We ran LC-ωPBE-D3(BJ)/SMD//B3LYP-D4 on the aqueous reaction in which water splits the Si-O bond of the Ga-silicate cluster SiF3-OGa(OH)2(H2O) (model with 3 extra explicit waters, reacting associatively in pure water) (remark: this method missed its lab check; the metal has fewer neighbors than in many solids, so may react far more easily than its film; the metal may hold too few waters; forms with a further bridge, which can be much lower, were left out) and found that its Gibbs free energy barrier at 25 °C (largest rise from the reactants or any preceding minimum) is 41.5 kJ/mol and its log10 k (Eyring, per bond, k in s⁻¹, 25 °C, pure water) is 5.5.